As measured, unstrained InF3 (R-3c) has a band gap of 8.2 eV. Within PBE0@PBE, indium trifluoride (space group R-3c) (-1.5% (0001) biaxial strain) is found to have a calculated minimum direct band gap of 7.179 eV.
Within HSEsol, YLiBr4 (space group P2/m) is found to have a calculated minimum direct band gap of 4.231 eV.